Calculated properties

| Formula | Space group | Case | Method | Remark | Result |
|---|---|---|---|---|---|
| CoBa₂B₂O₆(100) slab | C2/m | 12.5 Å thick film | PBEsol | not the ground state | largest spin moment on one atom 2.534 μB |
| ScO₂(010) slab | C2/m | 10.1 Å thick film | r2SCAN+D3(BJ) | - | surface energy 1.79 J/m2 |
| InNi₂Te | Pbcm | neutral antisite Te on the In sublattice, supercell of 32 atoms | r²SCAN | - | density of states within about 0.4 eV of the Fermi level 0.538 states/eV per atom |
| Mo3Pd13 | Amm2 | Ni substituting for Pd (site 1 of 7), 1 in 26 | r2SCAN+rVV10 | - | density of states within about 0.4 eV of the Fermi level 0.856 states/eV per atom |
| AlAgSiTe₄ | I4̄ | - | r²SCAN | - | theoretical widest gap near the Fermi level 1.510 eV; theoretical gap between filled and empty levels 1.510 eV |
| L10 FeNi | P4/mmm | Ag on the Fe site, 1 in every 16 substituted | r²SCAN | - | lattice constant a 2.531 Å; lattice constant c 3.540 Å; mean distance from the doped site to its 12 nearest neighbours 2.573 Å; change in volume per atom 1.562 % |
| VZrS₄(010) slab | Pc | 6.0 Å thick film | HSE06 | - | ionization potential 6.96 eV |
| ordered Ta₀.₅Nb₀.₅Ni₅ | P1̄ | - | MS0 | doubtful: it includes the strain energy of another functional's geometry | formation energy -0.15 eV/atom |